First-principles data

With r²SCAN+rVV10, we obtain for C$_6$H$_{11}$Cd$_2$Cl$_5$N$_2$O$_3$ in P$\bar{1}$ a C 2p orbital occupancy per atom of 2.6, a VBM-referenced center of mass of the occupied C 2p partial DOS of -5.17 eV, an O 2p orbital occupancy per atom of 4.8, a VBM-referenced center of mass of the occupied O 2p partial DOS of -3.91 eV, a Cl 3p orbital occupancy per atom of 5.7 and a VBM-referenced center of mass of the occupied Cl 3p partial DOS of -1.14 eV.

With r2SCAN meta-GGA, we obtain for YPd$_2$Au intermetallic in P4/mmm a product of resistivity and electron mean free path along the least favourable axis of 34.1 ×10⁻¹⁶ Ω m².

With r2SCAN meta-GGA, we obtain for cobalt zinc germanide (CoZnGe) in P4/nmm an electronic density of states at the Fermi level N(E$_F$) of 0.43 per eV per atom.

With r2SCAN meta-GGA, we obtain for titanium ruthenium osmium silicide (TiRuOsSi) in F$\bar{4}$3m a volume of 13.4 A^3/atom.

Calculations on zirconium gallium germanide (Zr$_4$GaGe$_3$) in Pm with r2SCAN meta-GGA yield a C46 of 2.3 GPa.

Calculations on VWRh$_6$ intermetallic in P4/mmm with r2SCAN meta-GGA yield a 450 nm reflectance of 73 %, a 550 nm reflectance of 73 %, a 633 nm reflectance of 69 % and a 650 nm reflectance of 68 %.

With HSE06 hybrid DFT, we obtain for AmCm(PO$_4$)$_2$ in I$\bar{4}$m2 a theoretical direct gap E$_g$^dir of 3.44 eV.

With r2SCAN meta-GGA, we obtain for Ca4Pt2N in I4/mmm an unscreened intraband plasma energy of 2.86 eV, a smallest eigenvalue of the unscreened plasma frequency tensor of 1.94 eV, a first (lowest) plasmon energy of 0.89 eV, a width of the transparent window on the high-energy side of the plasmon of 0.00 eV, a solar absorptivity of the opaque material of 62 % and a T$_{vis}$ of a 10 nm film of 38 %.

Calculations on Fr$_2$SeI$_4$ in I4/mmm with r²SCAN+rVV10 yield a Se 4p orbital occupancy per atom of 4.0, a VBM-referenced center of mass of the occupied Se 4p partial DOS of -2.55 eV, an I 5p orbital occupancy per atom of 5.4 and a VBM-referenced center of mass of the occupied I 5p partial DOS of -1.44 eV.

With r2SCAN meta-GGA, we obtain for Zn$_6$Ga$_{12}$Al intermetallic in R$\bar{3}$ an electronic density of states at the Fermi level N(E$_F$) of 0.32 per eV per atom.

With r²SCAN shifted to the HSE06 gap, we obtain for strontium silver zinc fluoride (SrAg$_2$ZnF$_6$) in P2$_1$/c a direct absorption edge (α = 1 μm⁻¹) of 4.77 eV, a theoretical optical absorption onset relative to E$_g$ of 0.86 eV, a direct absorption edge (α = 10 μm⁻¹) of 6.84 eV, an α$_{direct}$ at λ = 589 nm of 0.00 per μm and a η$_{max}$ of an ideal 0.5 μm thick solar cell (direct transitions only) of 0.0 %.

Calculations on tungsten nickel silicide (W$_2$Ni$_3$Si) in P6$_3$/mmc with r2SCAN meta-GGA yield a mean ε2 over 800–2500 nm (interband only, no Drude term) of 49.

With r2SCAN meta-GGA, we obtain for CaMgIr intermetallic in Pnma a 450 nm reflectance of 52 %, a 550 nm reflectance of 53 %, a 633 nm reflectance of 54 % and a 650 nm reflectance of 54 %.

With r2SCAN meta-GGA, we obtain for niobium phosphide (Nb$_2$P) in Pnma an Im ε$_{inter}$ at ħω = 3 eV of 17 and an Im ε$_{inter}$ at ħω = 5 eV of 11.

Calculations on barium gallium silicide (Ba$_3$Ga$_2$Si$_3$) in Cmcm with r2SCAN meta-GGA yield an electronic density of states at the Fermi level N(E$_F$) of 0.49 per eV per atom.

Calculations on Ta$_2$Ru$_3$In intermetallic in P4/mmm with r2SCAN meta-GGA yield an electronic density of states at the Fermi level N(E$_F$) of 0.49 per eV per atom.